First-principles data

titanium tantalum niobium carbide Ti2TaNbC4 [Pmmm, orthorhombic], P-on-C substitution (next to 2 Ta and 4 Ti), 1 out of 16 by OFR2 -> density of states within about 0.4 eV of the Fermi level 0.314 states/eV per atom
MgHfPt2Sb2 [I-42d], (110) surface, 11.1 Å film by SCAN+rVV10 -> work function 4.34 eV
barium gold tin arsenide Ba2Au2SnAs [P-6m2, hexagonal], neutral vacancy on the Au sublattice (next to 3 As), 24-atom cell, chemical potentials of the pure elements by WC (remark: doubtful: it includes the strain energy of another functional's geometry) -> formation energy 1.01 eV
intermetallic ScPdCuSn [F-43m, cubic] by GGA-PBEsol -> elastic constant C44 67.46 GPa, Poisson's ratio (Hill average) 0.384
Ti6CoSe2 [P31m], neutral Co-on-Ti antisite (12-fold site), 27-atom cell, from the pure elements by HSE (remark: doubtful: it includes the strain energy of another functional's geometry) -> formation energy 2.07 eV
Hf5Mn4Ru [P4/mmm], (110) surface, 8.9 Å film by MACE-MPA-0 (machine-learned potential) -> surface energy 1.95 J/m²
palladium boride Pd3B2 [R-3c, rhombohedral] by GGA-PBEsol -> volume 11.7 Å³ per atom
cadmium iodide CdI2 [R-3m, rhombohedral], 2D form, layer number N = 1 by r²SCAN+D3(BJ)-ATM -> mean electron effective mass 0.47 electron masses
intermetallic MgNi2 [Fd-3m, cubic], Co-on-Ni substitution, 1 out of 16 by GGA-PBEsol -> substitution energy 0.38 eV
iron nickel nitride Fe3NiN [Pm-3m, cubic] by r²SCAN -> lattice constant a 3.776 Å, density 7.411 g/cm³, mean distance to the nearest neighbour 2.044 Å, mean distance from Ni to its 12 nearest neighbours 2.670 Å [measured: a = 3.79 Å (cubic, 293 K)]
ordered ScTe0.5S0.5 [R3m, rhombohedral] by r²SCAN -> lattice constant a 3.814 Å, lattice constant c 20.20 Å, density 4.886 g/cm³, mean distance to the nearest neighbour 2.679 Å, shortest distance between two atoms 2.569 Å
PdBaSbO6 [P312, trigonal] by r²SCAN -> volume 15.5 Å³ per atom
Hf3SSeTe4 [P3m1, trigonal], neutral vacancy on the Te sublattice (site 3 of 4), supercell of 36 atoms by HSE06+D3(BJ) -> density of states within about 0.4 eV of the Fermi level 0.183 states/eV per atom
HfZr6N7 [C2/m], neutral Hf-on-Zr antisite (site 3 of 3), 28-atom cell, from the pure elements by r²SCAN -> formation energy 0.12 eV
rubidium chloride RbCl2 [I4/mmm, tetragonal], (100)-oriented surface, 11.2 Å thick film by GGA-PBEsol -> surface energy 0.28 J/m²
BaAuSn [P63/mmc], (11-20) surface, 4.7 Å film by HSE -> calculated band gap 0.00 eV